LC-ωPBE-D3(BJ)/SMD//B3LYP-D4 run on hydrolysis of the Si-Si bond in SiH(SiH3)2-SiH3 (a cluster model of silicon) in aqueous solution, 1 M etchant, no further explicit water, direct path not via an adduct (remark: this method missed its lab check) finished: Gibbs energy barrier at 25 °C (largest rise from the reactants or any minimum reached first) = 196.9 kJ/mol, log10 of the Eyring rate per bond in s⁻¹ (25 °C, in pure water) = -21.7
LC-ωPBE-D3(BJ)/SMD//B3LYP-D4 run on H3PO4-mediated Si–O bond breaking with H3O⁺ participation in the oxidized-SiGe model compound Si(OH)3-OGe(OH)3 in water, 3 extra explicit H2O, [preassociated etchant] = 1 M, associative mechanism (remark: this method missed its lab check) finished: Gibbs energy barrier at 25 °C (largest rise from the reactants or any minimum reached first) = 57.0 kJ/mol, log10 of the Eyring rate per bond in s⁻¹ (25 °C, 1 mol/L of preassociated etchant) = 2.8
ωB97M-V/C-PCM//B3LYP-D4 run on the aqueous oxidation of the Ge-Si bond of Ge(SiH3)2(OH)-SiH3 (a cluster model of SiGe) by peracetic acid with HF, 3 further explicit waters, etchant at 1 mol/L, its parts already together, one-step oxidation (remark: this method missed its lab check; ωB97M-V's barriers for Ge and SiGe are far above those from measured etch rates) finished: Gibbs energy barrier at 25 °C (largest rise from the reactants or any minimum reached first, even off the path) = 72.9 kJ/mol, log10 of the Eyring rate per bond in s⁻¹ (25 °C, 1 mol/L of preassociated etchant) = 0.0
ωB97M-V/C-PCM//B3LYP-D4 run on Si-Ge bond breaking by H2O, with assistance from H3PO4, in the water-solvated SiH2(OH)-GeH3 cluster model of SiGe, explicit solvation by 3 further H2O, 1 mol dm⁻³ etchant, associative mechanism as an alternative to the lowest route found (remark: this method missed its lab check; ωB97M-V's barriers for Ge and SiGe are far above those from measured etch rates) finished: Gibbs energy barrier at 25 °C (largest rise from the reactants or any minimum reached first) = 110.6 kJ/mol
LC-ωPBE-D3(BJ)/SMD//B3LYP-D4 run on the aqueous cleavage of the Sc-O bond of Sc(OH)2(H2O)-OSi(OH)3 (a cluster model of a silicate of Sc) by H3PO4, 3 further explicit waters, etchant at 1 mol/L, an alternative to the lowest path found, a path on which the metal first binds the new group (remark: this method missed its lab check; the metal has fewer neighbors than in many solids, so may react far more easily than its film; the metal may hold too few waters; ωB97M-V's barriers on metals are below measured ones; forms with a further bridge, which can be much lower, were left out) finished: Gibbs energy barrier at 25 °C (largest rise from the reactants or any minimum reached first) = 63.6 kJ/mol
ωB97M-V/C-PCM//B3LYP-D4 run on aqueous Si-Si bond cleavage of Si(OH)F-Si by HF plus H3O⁺, ten-atom silicon cage capped with H, edge site, as on the (100) face (cluster model), 3 more H2O in the explicit shell, preassociated etchant at 1 mol/L, a further (second) alternative to the lowest route, associative (remark: this method missed its lab check) finished: Gibbs energy barrier at 25 °C (largest rise from the reactants or any minimum reached first) = 110.4 kJ/mol
PBE0-D3(BJ)/SMD//B3LYP-D4 run on the aqueous oxidation of the Si-P bond of Si(OH)3-PH2 (a cluster model of phosphorus-doped silicon) by H2O2, 3 further explicit waters, etchant at 1 mol/L, a second alternative to the lowest path found, multistep oxidation (remark: this method missed its lab check) finished: Gibbs energy barrier at 25 °C (largest rise from the reactants or any minimum reached first) = 96.9 kJ/mol
LC-ωPBE-D3(BJ)/SMD//B3LYP-D4 run on aqueous oxidation of the Ge-Ge bond of Ge(OGeH3)(GeH3)2-GeH3 (a cluster model of germanium under its native oxide) by H2O2, alternative path (not the lowest found) via multi-step oxidation, 3 extra explicit waters, 1 M etchant (remark: this method missed its lab check; ωB97M-V's barriers for Ge and SiGe are far above those from measured etch rates) finished: Gibbs energy barrier at 25 °C (largest rise from the reactants or any minimum reached first) = 173.2 kJ/mol
r²SCAN-D4/SMD//B3LYP-D4 run on the aqueous cleavage of the Si-O bond of Si(OSiH3)(OH)2-OH (a cluster model of SiO2) by H2PO4⁻, 3 further explicit waters, etchant at 1 mol/L, an alternative to the lowest path found, associative path (remark: this method missed its lab check) finished: Gibbs energy barrier at 25 °C (largest rise from the reactants or any minimum reached first) = 40.1 kJ/mol
ωB97M-V/C-PCM//B3LYP-D4 run on Si–C bond cleavage in the SiC or SiCO cluster model SiF3-CH2SiH3 by H3PO4 in aqueous solution, microsolvated by 3 extra waters, 1 mol/L etchant, associative route (remark: this method missed its lab check) finished: Gibbs energy barrier at 25 °C (largest rise from the reactants or any minimum reached first) = 150.7 kJ/mol, log10 of the Eyring rate per bond in s⁻¹ (25 °C, 1 mol/L of etchant) = -13.6
ωB97M-V/SMD//B3LYP-D4 run on H3O⁺-assisted scission of the Hf–O bond of Hf(OH)3–OZr(OH)3, a cluster model of doped or mixed HfO2, by HF in aqueous solution, alternative to the lowest reaction path found, bond from metal to entering group formed first, 3 extra explicit waters, c(etchant) = 1 mol/L, etchant fragments already together (remark: this method missed its lab check; the metal has fewer neighbors than in many solids, so may react far more easily than its film; the metal may hold too few waters; ωB97M-V's barriers on metals are below measured ones; forms with a further bridge, which can be much lower, were left out) finished: Gibbs energy barrier at 25 °C (largest rise from the reactants or any minimum reached first) = 60.2 kJ/mol
PBE0-D3(BJ)/SMD//B3LYP-D4 run on the aqueous cleavage of the Si-Si bond of SiH(SiH3)F-SiH3 (a cluster model of silicon) by acid hydrolysis with H3O⁺, 3 further explicit waters, etchant at 1 mol/L, associative path (remark: this method missed its lab check; probably too high, as the hydronium must stay beside the bond) finished: Gibbs energy barrier at 25 °C (largest rise from the reactants or any minimum reached first) = 154.0 kJ/mol, log10 of the Eyring rate per bond in s⁻¹ (25 °C, 1 mol/L of etchant) = -14.2